{"compound": "a-InGaZnO (In:Ga:Zn = 1:3:6)", "system": "In atom (bonded to 6 O; 2.71 Å from the defect) at interstitial H (charge -1; as a hydroxyl; nearest metals Zn at 2.4 Å, Zn at 2.7 Å, In at 2.7 Å, In at 2.7 Å and In at 2.8 Å)", "method": "LAK on r2SCAN geometries", "remark": "such values missed their lab check, which had only other elements; a learned potential made the glass; metals trap two of the electrons, and in HSE06 such forms are almost never as stable as charge +1; includes a lasting rearrangement of the glass", "¹¹⁵In NMR quadrupolar coupling parameter C_Q [MHz]": 187}
{"compound": "AlCl3 adsorbed on bare Ta(110)", "system": "coverage 0.81 per nm², reacted: split into Al (on Ta) and 3 × Cl (on Ta), 3 Al-Cl bonds opened", "method": "r2SCAN+rVV10", "net atomic (Bader) charge on the original adsorbate atoms [e]": -2.01, "ΔΦ [eV]": -0.52}
{"compound": "a 4-atom Sn cluster on α-cristobalite SiO2(101) with 4.9 F per nm²", "system": "lowest form found, unreacted with the surface", "method": "DFT (PBEsol)", "remark": "the same calculation in r2SCAN+rVV10 missed its lab check", "average adatom–adatom binding energy per atom of the cluster, isolated-adatom reference (positive = attractive) [eV]": 2.36, "single-atom removal energy, referenced to an isolated adatom on the surface [eV]": 3.71, "energy cost of dividing into two surface-bound clusters with 2 and 2 atoms [eV]": 4.24}
{"compound": "O_i in a-Ga₂O₃", "system": "at a site where it rests at charge 0 as a peroxide ion, with O bonded to Ga at 1.95 Å, Ga at 2.10 Å, and O bonded to Ga at 1.93 Å, Ga at 2.01 Å, Fermi level at the conduction band minimum, against ½O2", "method": "HISS", "remark": "a learned potential made the glass; not checked against measurements, and a related check on crystals missed; one site in one model", "ΔE_f (charge 0) [eV]": 0.83, "ΔE_f (charge -2) [eV]": -3.31}
{"compound": "ionizing collision of an electron with a free RuCl₂Br₂ molecule producing RuCl₂Br + Br⁺ + 2e", "method": "B2GP-PLYP-D3(BJ)//ωB97X-D3(BJ)", "remark": "not checked against measurements", "thermochemical onset at 0 K [eV]": 13.93}
{"compound": "clean C54-TiSi₂(001) slab", "system": "N atom (bonded to 3 F, and to Ti of the surface) of intact adsorbed NF3, coverage 0.64 per nm²", "method": "PBEsol ΔSCF on r2SCAN+rVV10 geometries", "remark": "its lab check passed, but had no case like this; the thin slab distorts; the surface is metastable, as it has a lower form; at best metastable, as a reacted form is lower", "N 1s core-electron binding energy (CEBE) from E_F on a scale anchored to one measured line [eV]": 404.97}
{"compound": "reaction tmeda* → CH3N(CH2)CH2CH2N(CH3)CH3* + H* on Al/Ni-terminated NiAl(110)", "system": "tmeda: tetramethylethylenediamine", "method": "harmonic transition-state theory on r2SCAN+rVV10//rev-vdW-DF2", "remark": "the same calculation in rev-vdW-DF2 missed its lab check on barriers", "lg(k_fwd/s⁻¹) at 200 °C": 1.4, "lg(k_fwd/s⁻¹) at 300 °C": 3.4, "lg(k_fwd/s⁻¹) at 400 °C": 4.8, "base-10 logarithm of the per-site reverse rate constant in s⁻¹ at 300 °C and unit coverages": 4.7, "log10 of the probability of reaction per surface impingement from the gas at 300 °C": -2.6}
{"compound": "4H-SiC (P63mc) doped with 7.6×10²⁰ cm⁻³ B (1.56% of the Si sublattice)", "system": "periodic array of neutral dopants, site beside 4 C (hexagonal), at the undoped r2SCAN lattice, site symmetry 3m, no spin-orbit coupling", "method": "HSE06 on r2SCAN geometries", "remark": "not checked against measurements; another form is close in energy, and other methods may prefer it", "E_V − E_F (undoped host with the same number of holes in jellium) [eV]": 0.149}
{"compound": "a-InGaZnO (In:Ga:Zn = 4:2:3)", "system": "Ga atom (bonded to 5 O at 1.89 to 2.03 Å), defect-free, quenched sample 3", "method": "r2SCAN with semicore states", "remark": "such values missed their lab check; a learned potential made the glass", "quadrupole interaction constant C_Q of the ⁷¹Ga nucleus [MHz]": 15.3}
{"compound": "amorphous oxide of In and Zn in the atomic ratio 1:1", "system": "H atom (neighbours Zn at 1.66 Å (which has 4 O), In at 2.22 Å (5 O); nearest O at 2.16 and 2.45 Å) with the most spin in its sphere at interstitial H (charge 0; as H on metal; nearest metals Zn at 1.7 Å, In at 2.2 Å, Zn at 2.3 Å, In at 2.6 Å and Zn at 2.9 Å)", "method": "r2SCAN meta-GGA", "remark": "a learned potential made the glass; the structure isn't a minimum in HSE06; this form is never the stable one in HSE06", "isotropic ¹H HFCC [MHz]": 672, "smallest-magnitude eigenvalue of the ¹H hyperfine matrix [MHz]": 670, "¹H hyperfine coupling tensor principal component (intermediate in magnitude) [MHz]": 673, "¹H A-tensor principal value (largest by absolute value) [MHz]": 674}
{"compound": "reaction Al(CH3)2(Cp)* → Al(CH3)(Cp)* + CH3* on Al-terminated θ-CuAl2(001)", "method": "RPBE//rev-vdW-DF2", "E_a,app (from the gas-phase reactant) [eV]": 0.44}
{"compound": "h-BN", "system": "lithium incorporated on the boron sublattice (Li_B)", "method": "r2SCAN+rVV10 with HSE06 band edges", "zero-phonon line (ZPL) for electron capture at q = 0 [eV]": 2.89, "Franck–Condon shift for electron capture at charge 0 [eV]": 0.49, "mean phonon energy of the q → q − 1 electron-capture transition with q = 0 [meV]": 115, "classical barrier for nonradiative electron capture in the 0 charge state [eV]": 2.94, "photoluminescence linewidth at 300 K for recombination of a conduction-band electron with the defect in charge state 0 [eV]": 0.57}
{"compound": "gaseous GaMe2(SMe)⁻", "system": "doublet, anion of: (methanethiolato)dimethylgallium", "method": "ωB97X-D3(BJ)", "ZPE [eV]": 2.968}
{"compound": "pristine Co(0001)", "system": "MoCl5 adsorbed on a full inhibitor layer of bis(dimethylamino)dimethylsilane (bound by SiMe2(NMe2)2 → SiC6H17N2* + ½ H2; 0.7 per nm²), 1.47 nm² cell", "method": "transition-state theory on optB88-vdW//r2SCAN+rVV10", "remark": "not checked against measurements; its electronic state is in doubt; the inhibitors move aside, over an unknown barrier; with estimated vibrations", "Arrhenius activation energy for molecular desorption (400 °C) [eV]": 3.99, "log10 of the molecular desorption rate constant in s⁻¹ at 250 °C": -20.5, "log10 of the molecular desorption rate constant in s⁻¹ at 400 °C": -11.9, "log10 of the molecular desorption rate constant in s⁻¹ at 550 °C": -6.5}
{"compound": "ferroelectric orthorhombic HfO₂", "system": "silicon incorporated on the oxygen sublattice (Si_O), on the 4a site with 3 Hf + 1 O neighbours at a mean 2.21 Å", "method": "r2SCAN with HSE06 band edges", "remark": "a charge may not be stable; the host's gap may be too narrow", "(2+/+) level relative to the valence band maximum [eV]": 3.91, "(2+/+) level's depth below the conduction band minimum [eV]": 2.17, "(+/0) level relative to the valence band maximum [eV]": 3.92, "donor ionization energy (+/0) [eV]": 2.16}
{"compound": "pristine AlN(10-10)", "system": "etch step CH2F2(g) → CH2 (on 1 N) + 2 F (each on 1 Al) (CH2F2 breaking its C-F bond), 0.93 nm² cell", "method": "r2SCAN+rVV10", "fluorine–carbon separation in the transition state for the bond that breaks [Å]": 1.99, "lower limit for the imaginary reaction-coordinate frequency of the activated complex [cm-1]": 216}
{"compound": "polar orthorhombic (Pca21) ZrO2 with Y on 6.25% of the cation sites and compensating vacancies on 1.56% of the O sites", "system": "(111) film at -2% biaxial strain, one quasi-random Zr30Y2O63 cell", "method": "r2SCAN+rVV10", "remark": "not checked against measurements", "cell length a [Å]": 5.230, "b-axis lattice constant [Å]": 5.044, "unit-cell parameter c [Å]": 5.091}
{"compound": "the reaction IrCl(CO)3* + AlH2* → Ir(CO)3* + AlH2Cl* on Al/Ir-terminated IrAl(110)", "method": "r2SCAN+rVV10//rev-vdW-DF2", "remark": "this method puts whole depositions too far uphill; a bond is so stretched that an adsorbate may be little more than its pieces", "surface reaction energy ΔE, each adsorbate in its own cell [eV]": -1.53}
{"compound": "pair of bare Ru(0001) and, as its reference, amorphous SiO₂ with 4.1 OH/nm²", "system": "initial uptake of tricarbonyl(trimethylenemethane)ruthenium after the inhibitor butylamine (100 Pa; a full layer wherever it stays), precursor at 10 Pa", "method": "transition-state theory on optB88-vdW//r2SCAN+rVV10 (no better than guessing on published processes)", "remark": "r2SCAN+rVV10 missed its lab check on sticking probabilities; first steps on ideal surfaces, not a film's selectivity; one patch of a glass that a learned potential made; the reference surface relaxed to a lower form; the slab has a lower form; this approach missed its lab check on selectivity; uptake on Ru(0001) is rough", "log10 uptake rate on Ru(0001) minus log10 uptake rate on SiO₂ at 150 °C": 0.9}
{"compound": "gas-phase dissociative electron attachment e⁻ + Ni(iPr-amd) → Ni + iPr-amd⁻", "system": "iPr-amd: N,N'-diisopropylacetamidinato", "method": "B2GP-PLYP-D3(BJ)//ωB97X-D3(BJ)", "remark": "not checked against measurements", "thermochemical onset at 0 K [eV]": 1.46}
{"compound": "reaction Ru(EtCp)2* → Ru(cyclo[C(CHCH3)CHCHCHCH])(EtCp)* + H* on Ru(0001) precovered with 0.6 (EtCp) per nm²", "system": "1.59 nm² cell", "method": "RPBE//rev-vdW-DF2", "transition-state destabilisation relative to the clean surface, both energies referenced to the gas (positive = less stable) [eV]": 0.34}
{"compound": "amorphous oxide of Ga and Zn in the atomic ratio 1:5", "system": "Zn atom (neighbours O at 1.89, 1.89, 1.97 and 2.27 Å; nearest metal Zn at 2.52 Å; 2.69 Å from the defect) at an O vacancy (charge +1; the missing O was bonded to 1 Ga and 3 Zn; nearest metals Ga at 1.7 Å, Zn at 1.9 Å, Zn at 2.2 Å, Zn at 2.7 Å and Zn at 3.3 Å)", "method": "LAK on r2SCAN geometries", "remark": "a learned potential made the glass; the structure isn't a minimum in HSE06; this form is never the stable one in HSE06", "spin-up minus spin-down s-electron count in the atomic PAW sphere [electrons]": -0.002, "p spin population ρ_p inside the atom's PAW sphere [electrons]": -0.002, "local d spin magnetization in the PAW sphere [electrons]": 0.002}
{"compound": "fully H-covered Ge(111) surface (one terminal H per first-layer Ge)", "system": "band of the Ge-H stretch of GeH bonded to three Ge (9 modes per cell), 1.2 nm² cell", "method": "r2SCAN+rVV10", "remark": "not checked against measurements; this method's intensities are noisy on Si and Ge, and weak ones by twofold or more", "I_IR per cell (E ⊥ surface) [km/mol]": 210}
{"compound": "one H2 molecule on free-standing graphene with a divacancy", "system": "dissociated and chemisorbed", "method": "r2SCAN+rVV10", "remark": "bonds of the sheet break open; one such state, which may not be the lowest", "total spin magnetic moment [μ_B]": 0.00}